Computed values

post-perovskite CaIrO3 was studied in PBEsol (remark: doubtful), where its ΔH_f equals -1.77 eV per atom.